Computed values

When the reaction [C4H9O3P]H* + RuCp2 → [C4H9O3P]Ru(C5H5)* + CpH (RuCp2 = bis(cyclopentadienyl)ruthenium) at a full inhibitor layer of butylphosphonic acid (bound by BuPO3H2 + OH* → PC4H10O3* + H2O; 0.7 per nm²) on methylated amorphous SiO2 as a model for SiOCH, with 2.8 Si–CH3 nm⁻² and 1.4 OH nm⁻² (in-plane cell area 1.45 nm², pressure of the gas 10 Pa) is calculated with transition-state theory on r2SCAN+rVV10 (remark: not checked against measurements; one patch of a glass that a learned potential made; the slab may have a lower form; with estimated vibrations), the log10 of the rate constant of desorption of the gaseous product in s⁻¹ (250 °C) is 7.5 and the log10 of the reaction probability per collision (250 °C) is -18.1.

We ran LAK on r2SCAN geometries on an O atom (bonded to 1 In, 1 Ga and 1 Zn; 3.09 Å from the defect) at an O vacancy (charge +2; the missing O was bonded to 1 In and 2 Ga; nearest metals In at 2.3 Å, Ga at 2.5 Å, Zn at 2.9 Å, Ga at 3.1 Å and Ga at 3.5 Å) in a-InGaZnO4 (low density, 5.53 g/cc) (remark: such values missed their lab check; a learned potential made the glass; the sign means little, as η is near 1) and found that its quadrupole coupling C_Q of ¹⁷O is 4.36 MHz.